Computed values

| Formula | System | Theory | Remark | Electric quadrupole coupling constant C_Q of the O-17 nucleus [MHz] |
|---|---|---|---|---|
| amorphous 2:3:1 indium-gallium-zinc oxide | O atom (bonded to 2 In and 1 Ga; 3.10 Å from the defect) at interstitial H (charge -1; as a hydroxyl; nearest metals Ga at 2.5 Å, Ga at 2.7 Å, In at 2.8 Å, In at 3.0 Å and Ga at 3.2 Å) | LAK on r²SCAN geometries | such values missed their lab check; a learned potential made the glass; it may ionize in a larger cell; metals trap two of the electrons, and in HSE06 such forms are almost never as stable as charge +1 | 4.18 |
| amorphous In-Ga oxide (In:Ga = 1:5) | O atom (bonded to 3 Ga at 1.84 to 2.10 Å), defect-free, quenched sample 2 | LAK on r²SCAN geometries | such values missed their lab check; a learned potential made the glass | 3.91 |